First-principles data

rev-vdW-DF2 predicts that SnTiSe$_3$Te (Cm) has a mean atomic volume of 25.9 Å3/atom.
DFT-HSE06 predicts that Ca$_2$OsBiO$_6$ (R$\bar{3}$) (-2% biaxial strain in the (0001) plane) has a length of lattice vector a of 5.738 Å, a unit-cell edge length c of 14.19 Å, a volumetric mass density of 7.083 g/cm^3, a nearest-neighbor distance averaged over all atoms of 2.061 Å, a minimum distance from O to its nearest neighbors of 1.965 Å and a longest center-to-vertex distance in the O coordination polyhedron of 1.965 Å.